Simulation summary

MgCd4Se5 (R3m) by r2SCAN+SOC -> σ/τ (undoped, 600 K) 2.7e-05 ×10¹⁸ per Ω m s
Ba₄Te₃ (R3̄m, #166) by r2SCAN+rVV10 -> magnetic moment 0.00 μB/atom
Sr6Y2Ga4O15 (C2), Eu on Y's site, in the growth that favours it most by r2SCAN with HSE06 band edges -> formation energy E_f of the defect with charge 0 for a Fermi level at the top of the valence band 0.11 eV
ZnPtRhCa₂ (Imm2, #44) by r2SCAN -> Vzz(Pt) -37.1 ×10²¹ V/m², asymmetry parameter of the electric field gradient at Pt 0.63
SnNiAgS₄ (Imma, #74) by r2SCAN+SOC -> μ_orb of Ag (spins ∥ c) 0.007 μ_B, μ_orb of Ni (spins ∥ c) 0.058 μ_B
YAs3O9 (Cc), electrons by HSE06+SOC -> absolute Seebeck coefficient S(T = 600 K) at doping level N = 1e+21 cm⁻³ -33 μV/K
AuPt₃B (C2/m, #12), 197Au Mössbauer spectrum by r2SCAN -> Au quadrupole splitting 1.29 mm/s, Vzz(Au) 11.8 ×10²¹ V/m², asymmetry parameter of the electric field gradient at Au 0.39
Pd₅Ni (R32, #155) by r2SCAN -> ρλ along the worst axis 11.1 ×10⁻¹⁶ Ω m², spin polarization of the current 34 %
CrCoNi6 (Amm2) by r2SCAN+SOC -> magnetocrystalline anisotropy constant 0.17 MJ/m³, MAE 0.013 meV per magnetic atom, anisotropy field 1.5 T, dimensionless magnetic hardness (κ) 1.63, upper bound on (BH)_max 16 kJ/m³
AuF3 (P6122) by r2SCAN+rVV10 -> Vzz(Au) -34.3 ×10²¹ V/m², asymmetry parameter of the electric field gradient at Au 0.02, size of the Au NMR quadrupolar coupling CQ 453 MHz, highest ν_NQR(Au) 227 MHz
Al₅PtNiSr (Imm2, #44) by r2SCAN -> Vzz(Pt) 2.50 ×10²¹ V/m², asymmetry parameter of the electric field gradient at Pt 0.01
OsCuLi₄O₆ (C2, #5) by r2SCAN+U -> Vzz(Os) -14.9 ×10²¹ V/m², asymmetry parameter of the electric field gradient at Os 0.11
SrHf4(AsO4)6 (R-3), at 300 K by r2SCAN -> median heat-carrier MFP 4.3 nm, median group velocity of heat-carrying phonons 1.9 km/s, median relaxation time τ of the heat carriers 2.3 ps
MnTaP (Pnma, #62) by r2SCAN+SOC -> μ_orb of P (spins ∥ c) 0.002 μ_B, μ_orb of Ta (spins ∥ a) -0.006 μ_B, μ_orb of Mn (spins ∥ a) 0.077 μ_B, μ_orb of P (spins ∥ a) 0.001 μ_B
Sr₂Ba₅ (C2/m, #12) by r2SCAN -> Sr–Sr nearest-neighbor distance 4.29 angstrom, minimum Ba–Sr interatomic distance 4.30 angstrom
Al₂AuCu (Pmm2, #25), 197Au Mössbauer spectrum by r2SCAN -> Au quadrupole splitting -1.61 mm/s, Vzz(Au) -14.8 ×10²¹ V/m², asymmetry parameter of the electric field gradient at Au 0.42